DFT results

| formula | system | functional | remark | estimated outward translational kinetic energy of emitted HfCl$_2$(OH)$_2$ far from the surface, given a recoil of 17.34 eV [eV] | estimated outward translational kinetic energy of emitted HfCl$_2$(OH)$_2$ far from the surface, given a recoil of 28.9 eV [eV] |
|---|---|---|---|---|---|
| rearranged form of bare monoclinic HfO2(001), then modified (added HCl: 5.7 per nm²) | recoil ejection of HfCl from the surface, collective outward surface-normal kick of HfCl, 5 Hf-O and 1 Hf-Cl substrate bonds, Hf 2.21 Å below the highest atom, 1.06 nm² cell, 0 K | r2SCAN molecular dynamics | not checked against measurements | 4.64 | 16.04 |